Computed values

Nb3SCl7 (P3m1) / r2SCAN+rVV10 / electron eff. mass (ab plane) 6.5 m_e / electron m* (∥ c) 1.8 m_e
CsNaSrCl4 (P21/m) / r2SCAN+rVV10 / electron mass 5° off the a-axis 0.46 m_e / electron mass parallel to the b-axis 0.47 m_e / electron effective mass me* at 5° from the (001) normal 0.48 m_e
C5H6N2NiO6 (P-1) / r2SCAN+U+rVV10 / me* at 4° from [11−1] 1.9 m_e / me* at 4° from [111] 3.0 m_e / me* at 7° from [1−10] 48 m_e
C14H10 (P21) / r2SCAN+rVV10 / electron mass parallel to the b-axis 2.2 m_e / electron m* at 20° relative to the c axis 12 m_e / electron eff. mass (20° off the (100) normal) 17 m_e
CuBrCl4 (C2/c) / r2SCAN+rVV10 / electron mass 4° off the a-axis 3.6 m_e / electron effective mass me* at 4° from the (001) normal 22 m_e
CsNa2As (Pmmn) / r2SCAN+rVV10 / electron m* (∥ c) 0.14 m_e / me*[100] 0.16 m_e / electron mass parallel to the b-axis 0.19 m_e
Na2LiPdF6 (P21/c) / DFT-r2SCAN / electron m* at 9° relative to the c axis 16 m_e / electron mass parallel to the b-axis 31 m_e
Li5NBr2 (Immm) / DFT-r2SCAN / me*[100] 0.36 m_e / electron mass parallel to the b-axis 0.38 m_e / electron m* (∥ c) 0.43 m_e